Simulation summary

compound  space group  case  functional  remark  CBM depth below vacuum [eV]  measured
wurtzite zinc sulfide  -  (101̄0) slab, 9.8 Å film  PBE+D3(BJ)  -  3.59  ZnS (phase not stated): electron affinity 3.9 eV (300 K)
Sb2 Se1 Te2  R3m  sheet, 2 layers  PBE+D3  doubtful  4.05  -
B1 In1 P2  R3m  (112̄0) slab, 5.4 Å film  GGA-PBEsol  -  4.10  -
SnSiO4  C2221  (110) surface, 10.5 Å film  GGA-PBE  -  5.84  -
cadmium pyrovanadate  C2/m  (110) slab, 11.1 Å film  r²SCAN  -  4.54  -
In1 N4 Sc2 Y1  I4/mmm  (100) slab, 11.6 Å film  HSE  -  2.28  -
Mo3 S4 Te2  -  sheet  GGA-PBEsol  doubtful  3.43  -
Mg1 O6 Zn5  P31m  (101̄0) slab, 9.7 Å film  GGA-PBEsol  -  4.72  -
Mg3 S4 Zn1  P4/mmm  (110) slab, 12.7 Å film  DFT-LDA  -  4.21  -
zinc-blende ZnTe  -  (110) slab, 4.4 Å film  PBE+D3  -  3.01  ZnTe (zincblende, F-43m): electron affinity 3.53 eV
ZrTiP2Cl2  Pm  sheet, 1 layer  r²SCAN+rVV10  doubtful  4.83  -
rhodium(III) oxide  R3̄c  (0001) slab, 9.2 Å film  r²SCAN  -  4.45  -
zinc-blende CdSe  F-43m  (110) surface, 13.2 Å film  GGA-PBE  -  4.59  CdSe (wurtzite, P63mc): electron affinity 4.95 eV (300 K)
rutile germanium dioxide  P4₂/mnm  (001) slab, 4.3 Å film  GGA-PBEsol  -  6.34  -
monoclinic AlGaO₃  -  (100) slab, 17.7 Å film  GGA-PBEsol  -  3.89  -
β-Si3N4  P63/m  (0001) surface, 4.4 Å film  GGA-PBE  -  4.61  Si3N4 (amorphous): electron affinity 2.1 eV
Mo2S2SeTe  -  sheet  HSE  doubtful  3.25  -
Cs4CdAsP  R3m  (11-20) surface, 9.3 Å film  HSE06@PBE  -  1.93  -
B4 magnesium oxide  -  (101̄0) slab, 5.7 Å film  HSE06@PBE  -  2.42  MgO (Fm-3m): electron affinity 1 eV
rock-salt barium sulfide  -  (110) slab, 17.8 Å film  DFT-LDA  -  2.53  BaS (cubic, Fm-3m): electron affinity 0.84 eV (800 K)
zinc-blende SiGe  -  (110) slab, 9.8 Å film, hydrogen-capped  PW91+SOC  -  3.47  -
As3 Ga1 In2  Cc  (010) slab, 6.3 Å film  vdW-DF-C09  -  4.66  -
Ge1 Se2 Sn1  P2₁/m  sheet, 1 layer  rev-vdW-DF2  doubtful  3.45  -
quartz (silica)  P3₂21  (0001) slab, 7.3 Å film  HSE  -  4.33  SiO2 (amorphous): electron affinity 0.9 eV (298 K)